Within transition-state theory on optB88-vdW//r2SCAN+rVV10, the reaction Hf(NMe2)4 → Hf(NMe2)3* + NMe2* (Hf(NMe2)4 = tetrakis(dimethylamido)hafnium) at a full inhibitor layer of aniline (bound by aniline → C6H6N* + ½ H2; 3.5 per nm²) on W(110) surface covered by half a monolayer of oxygen on triply coordinated sites in a (2×1) pattern (at a gas pressure of 10 Pa, in a 1.70 nm² simulation cell) (remark: not checked against measurements; from a constrained structure, not a true saddle; the inhibitors move aside, over an unknown barrier; the product can fall back, so it assumes a further step that takes 1 s; with estimated vibrations) is found to have a log10(net TOF / s⁻¹) at 150 °C, without competing reactions of -28.7, a log10(net TOF / s⁻¹) at 250 °C, without competing reactions of -26.7 and a log10(net TOF / s⁻¹) at 350 °C, without competing reactions of -25.7.
The reaction MoO2Cl2 → MoO2Cl* + Cl* at a full inhibitor layer of butylphosphonic acid (bound by BuPO3H2 → PC4H10O3* + H*; 2.8 per nm²) on wurtzite CoO(0001) with 5.7 bridging OH per nm² (a model of cobalt's native oxide) (1.40 nm² cell, gas at 10 Pa) was studied in transition-state theory on r2SCAN+rVV10 (remark: not checked against measurements; the product can fall back, so it assumes a further step that takes 1 s; with estimated vibrations), where its log10(net TOF / s⁻¹) at 250 °C, without competing reactions equals -6.0, its log10(net TOF / s⁻¹) at 400 °C, without competing reactions equals -7.6 and its log10(net TOF / s⁻¹) at 550 °C, without competing reactions equals -8.5.
The reaction O-H* + ZnEt2 → O-ZnEt* + C2H6 (ZnEt2 = diethylzinc) at a full inhibitor layer of aniline (bound by aniline + OH* → C6H6N* + H2O; 4.2 per nm²), less one molecule per cell, on amorphous HfO₂ surface with an OH density of 6.7 nm⁻² (at a gas pressure of 10 Pa, in a 1.19 nm² simulation cell) was studied in transition-state theory on HSE06-D3(BJ)//r2SCAN+rVV10 (remark: not checked against measurements; one patch of a glass that a learned potential made; with estimated vibrations), where its Arrhenius activation energy Ea with the adsorbed state as initial state, T = 250 °C equals 0.53 eV, its base-10 logarithm of the unimolecular rate constant from the adsorbed state in s⁻¹ at 250 °C equals 6.6, its log10 of the rate constant of the reverse reaction in s⁻¹ at 250 °C equals -1.5 and its log10 of the reaction probability per surface collision at 250 °C equals -3.7.
Dicobalt hexacarbonyl tert-butylacetylene adsorbed on a-Si₃N₄ with 4.3 NH₂/nm² and 4.3 NH/nm² (1.16 nm² of surface per supercell) was studied in r2SCAN+rVV10 (remark: not checked against measurements; a lower, reacted state exists; one patch of a glass that a learned potential made; the slab has a lower form), where its E_ads of the molecule (negative = bound) equals -0.97 eV.
Tetrakis(dimethylamido)hafnium adsorbed on a full inhibitor layer of (dimethylamino)trimethylsilane (bound by SiMe3(NMe2) + H* → SiC3H9* + C2H7N; 2.5 per nm²) on amorphous Si₂N₂O (1.7 NH₂/nm², 3.4 OH/nm², 3.4 NH/nm²) (at a gas pressure of 10 Pa, in a 1.18 nm² simulation cell) was studied in transition-state theory on r2SCAN+rVV10 (remark: not checked against measurements; one patch of a glass that a learned potential made; the slab has a lower form; with estimated vibrations), where its log10(equilibrium coverage) of the molecularly adsorbed species at 250 °C, as a fraction of sites and with reactions neglected equals -9.5.
Within transition-state theory on r2SCAN+rVV10, tricarbonyl(trimethylenemethane)ruthenium adsorbed on a full inhibitor layer of diethyl sulfide (bound by Et2S → C2H5S* + C2H5*; 2.2 per nm²), less one molecule per cell, on pristine TiN(100) (1.78 nm² of surface per supercell) (remark: not checked against measurements; with estimated vibrations) is found to have an Ea(molecular desorption, 250 °C) in the Arrhenius rate law of 1.14 eV, a log10 of the pre-exponential for desorption of the adsorbed molecule without reaction, in s⁻¹, at 250 °C of 19.3, a common logarithm of k_des in s⁻¹ for the molecularly adsorbed species leaving intact at 150 °C of 5.7, a common logarithm of k_des in s⁻¹ for the molecularly adsorbed species leaving intact at 250 °C of 8.3 and a common logarithm of k_des in s⁻¹ for the molecularly adsorbed species leaving intact at 350 °C of 10.1.
The initial uptake of MoF6 with no inhibitor on Ru(0001), with a full layer of H in fcc hollows versus amorphous Si3N4 with 4.3 NH2 and 4.3 NH per nm² (precursor at 10 Pa) was studied in transition-state theory on optB88-vdW//r2SCAN+rVV10 (no better than guessing on published processes) (remark: r2SCAN+rVV10 missed its lab check on sticking probabilities; first steps on ideal surfaces, not a film's selectivity; one patch of a glass that a learned potential made; the limits are for a further step that takes 1 s or no time; the slab has a lower form; this approach missed its lab check on selectivity; uptake on H-covered Ru may be too low), where its lower bound of the common logarithm of the ratio of the uptake rate on H-covered Ru to that on Si₃N₄ at 250 °C equals -24.5, its lower bound of the common logarithm of the ratio of the uptake rate on H-covered Ru to that on Si₃N₄ at 400 °C equals -20.8, its lower bound of the common logarithm of the ratio of the uptake rate on H-covered Ru to that on Si₃N₄ at 550 °C equals -19.6, its upper bound of the common logarithm of the ratio of the uptake rate on H-covered Ru to that on Si₃N₄ at 250 °C equals -12.2, its upper bound of the common logarithm of the ratio of the uptake rate on H-covered Ru to that on Si₃N₄ at 400 °C equals -8.5 and its upper bound of the common logarithm of the ratio of the uptake rate on H-covered Ru to that on Si₃N₄ at 550 °C equals -6.2.
The reaction HfCl4 → HfCl3* + Cl* at a full inhibitor layer of CF3C2H4SH (bound by CF3C2H4SH → C3H4SF3* + ½ H2; 6.1 per nm²), less one molecule per cell, on bare Cu(111) (1.48 nm² cell, gas at 10 Pa) was studied in transition-state theory on rev-vdW-DF2//r2SCAN+rVV10 (remark: not checked against measurements; the inhibitors move aside, over an unknown barrier; the reference layer relaxed to a lower form; the top may be a constrained point on the way into the layer; with estimated vibrations), where its base-10 logarithm of the unimolecular rate constant from the adsorbed state in s⁻¹ at 250 °C equals -4.2.
Within transition-state theory on rev-vdW-DF2//r2SCAN+rVV10, tris(tert-butoxy)(hydroxy)silane adsorbed on a full inhibitor layer of aniline (bound by aniline → C6H6N* + ½ H2; 2.6 per nm²), less one molecule per cell, on clean molybdenum (110) surface (1.54 nm² of surface per supercell) (remark: not checked against measurements; with estimated vibrations) is found to have an Ea(molecular desorption, 250 °C) in the Arrhenius rate law of 1.12 eV, a common logarithm of k_des in s⁻¹ for the molecularly adsorbed species leaving intact at 150 °C of 6.3, a common logarithm of k_des in s⁻¹ for the molecularly adsorbed species leaving intact at 250 °C of 8.9 and a common logarithm of k_des in s⁻¹ for the molecularly adsorbed species leaving intact at 350 °C of 10.6.
The reaction Ta(NtBu)(NMe2)3 → C10H26N4Ta* + H* (by C-H scission; Ta(NtBu)(NMe2)3 = (tert-butylimido)tris(dimethylamido)tantalum) at a full inhibitor layer of butanethiol (bound by BuSH → C4H9S* + ½ H2; 5.7 per nm²), less one molecule per cell, on clean ruthenium (0001) surface (at a gas pressure of 10 Pa, in a 1.57 nm² simulation cell) was studied in transition-state theory on rev-vdW-DF2//r2SCAN+rVV10 (remark: not checked against measurements; an unconfirmed saddle; with estimated vibrations), where its Arrhenius activation energy Ea with the adsorbed state as initial state, T = 250 °C equals 2.33 eV, its base-10 logarithm of the unimolecular rate constant from the adsorbed state in s⁻¹ at 250 °C equals -13.6, its log10 of the rate constant of the reverse reaction in s⁻¹ at 250 °C equals 8.6 and its log10 of the reaction probability per surface collision at 250 °C equals -28.1.
Bis(cyclopentadienyl)nickel adsorbed on amorphous SiO₂ surface with an OH density of 4.1 nm⁻² (1.45 nm² of surface per supercell) was studied in r2SCAN+rVV10 (remark: one patch of a glass that a learned potential made; the slab has a lower form), where its difference in cell dipole moment, after minus before adsorption (positive if its positive end points outward) equals 0.06 e Å, its ΔZPE for adsorption equals 0.03 eV and its molar entropy of adsorption (harmonic) at 250 °C and 1 bar equals -159 J/(mol K).
The reaction C5H7O2* + H2 → Hacac + H* at a full inhibitor layer of acetylacetone (enol) (bound by Hacac → C5H7O2* + ½ H2; 2.7 per nm²) on clean cobalt (0001) surface (1.47 nm² of surface per supercell) was studied in optB88-vdW//r2SCAN+rVV10 (remark: r2SCAN+rVV10 missed its lab check on layers' densities and losses), where its energy barrier with respect to the adsorbed state equals 1.23 eV, its transition-state energy referenced to the reactants at infinite separation equals 1.12 eV and its reaction energy including product desorption, relative to the separated reactants equals 0.58 eV.
The reaction MoO(OH)(acac)2* + H2 → MoHO(OH)(acac)* + Hacac on AlN(0001), with NH2 on three in four of the top Al atoms and NH3 on the rest, carrying the product of N-H* + MoO2(acac)2 → N-MoO(OH)(acac)2* (at a gas pressure of 10 Pa, in a 1.00 nm² simulation cell) was studied in transition-state theory on rev-vdW-DF2//r2SCAN+rVV10 (remark: not checked against measurements; the polar slab has an unscreened field; the precursor's own reaction is doubtful; with estimated vibrations), where its Arrhenius activation energy of the gaseous product's desorption step, 250 °C equals 0.69 eV and its decadic logarithm of the rate constant for release of the gaseous product from the surface in s⁻¹ at 250 °C equals 10.6.
The reaction Ru(chd)(CO)2* + H2 → RuH(chd)(CO)2* + H* (with that H on an atom that held the fragment) on amorphous MoO3 with 4.1 OH per nm² (a model of molybdenum's native oxide), carrying the product of Ru(chd)(CO)3 → Ru(chd)(CO)2* + CO (1.46 nm² cell, gas at 10 Pa) was studied in transition-state theory on r2SCAN+rVV10 (remark: not checked against measurements; a spin crossing wasn't calculated; one patch of a glass that a learned potential made; the precursor's own reaction is doubtful), where its Arrhenius activation energy Ea with the adsorbed state as initial state, T = 250 °C equals 0.49 eV, its log10 of the prefactor of the reaction from the adsorbed state in s⁻¹ at 250 °C equals 11.8, its base-10 logarithm of the unimolecular rate constant from the adsorbed state in s⁻¹ at 250 °C equals 7.1, its log10 of the rate constant of the reverse reaction in s⁻¹ at 250 °C equals 1.6 and its lg(rf / s⁻¹) per site, reverse reaction excluded, T = 250 °C equals -1.8.
Within RPBE//r2SCAN+rVV10, an inhibitor layer of trimethoxy(propyl)silane (bound by Si(nPr)(OMe)3 → SiC6H15O3* + ½ H2) on bare cubic TaN(100), distorted (1.54 nm² cell) (remark: r2SCAN+rVV10 missed its lab check on layers' densities and losses; its electronic state is in doubt) is found to have a saturation packing density, limited by available sites or by a loss of over 1.8 eV in energy gain relative to the first molecule of 1.3 molecules per nm².
Within transition-state theory on optB88-vdW//r2SCAN+rVV10, Si3H8 adsorbed on Si(100)-(2×1), with one Cl on each dimer atom (1.18 nm² cell, gas at 10 Pa) (remark: not checked against measurements) is found to have a log10(equilibrium coverage) of the molecularly adsorbed species at 250 °C, as a fraction of sites and with reactions neglected of -8.3.
The reaction MoO2Cl2 → MoOCl2* + O* at a full inhibitor layer of butanethiol (bound by BuSH → C4H9S* + ½ H2; 6.5 per nm²) on pristine NiAl(110) (at a gas pressure of 10 Pa, in a 0.92 nm² simulation cell) was studied in transition-state theory on r2SCAN+rVV10 (remark: not checked against measurements; from a constrained structure, not a true saddle; includes a rearrangement of the surface; the inhibitors move aside, over an unknown barrier; the top may be a constrained point on the way into the layer; with estimated vibrations), where its log10 of the prefactor of the reaction from the adsorbed state in s⁻¹ at 400 °C equals 12.2 and its base-10 logarithm of the unimolecular rate constant from the adsorbed state in s⁻¹ at 400 °C equals 0.6.
Within rev-vdW-DF2//r2SCAN+rVV10, the reaction SiPh(OMe)3 → SiPh(OMe)2* + OMe* (with one of the surface's OH pulled off it and onto the Si, so that the unit has no bond to the surface; SiPh(OMe)3 = trimethoxy(phenyl)silane) on amorphous Al₂O₃ surface with an OH density of 7.2 nm⁻² (2.22 nm² of surface per supercell) (remark: r2SCAN+rVV10 missed its lab check on barriers; a higher saddle may lie on the way; one patch of a glass that a learned potential made; the slab has a lower form) is found to have an energy barrier with respect to the adsorbed state of 1.08 eV and a transition-state energy referenced to the reactants at infinite separation of -0.40 eV.
Within transition-state theory on r2SCAN+rVV10, the reaction O-H* + MoO2(acac)2 → O-MoO(OH)(acac)2* (MoO2(acac)2 = bis(acetylacetonato)dioxomolybdenum) on m-ZrO₂(-111) hydroxylated with 4.5 bridging OH nm⁻² (at a gas pressure of 10 Pa, in a 1.33 nm² simulation cell) (remark: this method missed its lab check on sticking probabilities; crowded by its periodic images; includes a rearrangement of the surface; other bonds change too; the product can fall back, so it assumes a further step that takes 1 s; with estimated vibrations) is found to have a log10(net TOF / s⁻¹) at 150 °C, without competing reactions of -4.3, a log10(net TOF / s⁻¹) at 250 °C, without competing reactions of -2.1, a log10(net TOF / s⁻¹) at 350 °C, without competing reactions of -2.2 and a log10(net TOF / s⁻¹) at 450 °C, without competing reactions of -4.1.
Within transition-state theory on r2SCAN+rVV10, the reaction Ru(acac)2(CO)2 → Ru(acac)(CO)2* + acac* (Ru(acac)2(CO)2 = bis(acetylacetonato)dicarbonylruthenium) on clean platinum (111) surface (at a gas pressure of 10 Pa, in a 1.67 nm² simulation cell) (remark: this method missed its lab check on sticking probabilities; a higher saddle may lie on the way; its electronic state is in doubt; the adsorbed molecule has a nearly broken bond; the saddle may be that of another motion; with estimated vibrations) is found to have a log10 of the prefactor of the reaction from the adsorbed state in s⁻¹ at 250 °C of 14.5 and a base-10 logarithm of the unimolecular rate constant from the adsorbed state in s⁻¹ at 250 °C of 4.6.
The reaction O-[C5H13O2Si]* + MoO2Cl2 → O-MoOCl2(O[C5H13O2Si])* at a full inhibitor layer of trimethoxy(propyl)silane (bound by Si(nPr)(OMe)3 + H* → SiC5H13O2* + CH4O; 2.0 per nm²), less one molecule per cell, on amorphous WO3 with 4.1 OH per nm² (a model of tungsten's native oxide) (1.46 nm² cell) was studied in ωB97M-V//r2SCAN+rVV10 (remark: not checked against measurements; from a constrained structure, not a true saddle; one patch of a glass that a learned potential made), where its transition-state energy referenced to the reactants at infinite separation equals 1.23 eV and its energy barrier with respect to the adsorbed state equals 1.88 eV.
Within transition-state theory on HSE06-D3(BJ)//r2SCAN+rVV10, the reaction O-H* + Hf(NMe2)4 → O-Hf(NMe2)3* + HNMe2 (Hf(NMe2)4 = tetrakis(dimethylamido)hafnium) at a full inhibitor layer of (dimethylamino)trimethylsilane (bound by SiMe3(NMe2) + H* → SiC3H9* + C2H7N; 2.8 per nm²), less one molecule per cell, on wurtzite ZnO(0001) surface hydroxylated with 5.6 OH/nm² at bridging sites (at a gas pressure of 10 Pa, in a 1.44 nm² simulation cell) (remark: not checked against measurements; other bonds change too; the polar slab has an unscreened field; with estimated vibrations) is found to have a log10(net TOF / s⁻¹) at 150 °C, without competing reactions of 4.1, a log10(net TOF / s⁻¹) at 250 °C, without competing reactions of 3.8 and a log10(net TOF / s⁻¹) at 350 °C, without competing reactions of 2.2.
The reaction MoCl5 → MoCl4* + Cl* at a full inhibitor layer of acetylacetone (enol) (bound by Hacac + OH* → C5H7O2* + H2O; 2.5 per nm²), less one molecule per cell, on native-oxide model for ruthenium consisting of a disordered RuO₂ layer on Ru(0001) with 3.8 OH per square nanometre (at a gas pressure of 10 Pa, in a 1.57 nm² simulation cell) was studied in transition-state theory on r2SCAN+rVV10 (remark: not checked against measurements; a structure isn't fully relaxed; its electronic state is in doubt; one patch of a glass that a learned potential made; the product can fall back, so it assumes a further step that takes 1 s; with estimated vibrations), where its log10(net TOF / s⁻¹) at 250 °C, without competing reactions equals 2.4, its log10(net TOF / s⁻¹) at 400 °C, without competing reactions equals 2.0 and its log10(net TOF / s⁻¹) at 550 °C, without competing reactions equals -0.2.
The reaction Ru(EtCp)2 → C14H17Ru* + H* (by C-H scission, on the surface's metal atoms; Ru(EtCp)2 = bis(ethylcyclopentadienyl)ruthenium) at a full inhibitor layer of (dimethylamino)trimethylsilane (bound by SiMe3(NMe2) → SiC5H14N* + ½ H2; 2.0 per nm²) on pristine tetragonal W₂N(001) adopting the β-Mo₂N structure (1.46 nm² of surface per supercell) was studied in r2SCAN+rVV10 (remark: its electronic state is in doubt; the slab has a lower form), where its C–H distance of the forming or breaking bond in the activated complex equals 1.44 Å, its H–W distance of the forming or breaking bond in the activated complex equals 3.40 Å and its C–W distance of the forming or breaking bond in the activated complex equals 2.40 Å.
The reaction [C6H5N]H* + Hf(NMe2)4 → [C6H5N]Hf(NMe2)3* + HNMe2 (Hf(NMe2)4 = tetrakis(dimethylamido)hafnium) at a full inhibitor layer of aniline (bound by aniline → C6H6N* + H*; 2.7 per nm²) on bare NiSi(010), in the setting Pnma, whose b is the shortest axis (1.13 nm² cell, gas at 10 Pa) was studied in transition-state theory on rev-vdW-DF2//r2SCAN+rVV10 (remark: not checked against measurements; an unconfirmed saddle; other bonds change too; the slab has a lower form; with estimated vibrations), where its Arrhenius activation energy Ea with the adsorbed state as initial state, T = 250 °C equals 1.35 eV, its base-10 logarithm of the unimolecular rate constant from the adsorbed state in s⁻¹ at 250 °C equals -4.8, its log10 of the rate constant of the reverse reaction in s⁻¹ at 250 °C equals 4.6 and its log10 of the reaction probability per surface collision at 250 °C equals -16.0.
Within transition-state theory on rev-vdW-DF2//r2SCAN+rVV10, bis(ethylcyclopentadienyl)ruthenium adsorbed on a full inhibitor layer of (dimethylamino)trimethylsilane (bound by SiMe3(NMe2) + H* → SiC3H9* + C2H7N; 2.3 per nm²), less one molecule per cell, on hydroxylated rutile SnO₂(110), with 4.7 terminal OH and 4.7 bridging OH per nm² (at a gas pressure of 10 Pa, in a 1.29 nm² simulation cell) (remark: not checked against measurements; sensitive to the slab's thickness; with estimated vibrations) is found to have a log10(equilibrium coverage) of the molecularly adsorbed species at 250 °C, as a fraction of sites and with reactions neglected of -6.4.